[PBEsol on HSE06 geometries] monoclinic ZrO2 [P21/c], La on Zr's site next to Nb on Zr's site, charge +1, spin 1/2, about C1 symmetry (remark: a lower, rearranged state exists): sum of La atomic spin populations = 0.03 electrons, sum of Nb atomic spin populations = 0.00 electrons, sum of O atomic spin populations = 0.99 electrons, sum of Zr atomic spin populations = -0.02 electrons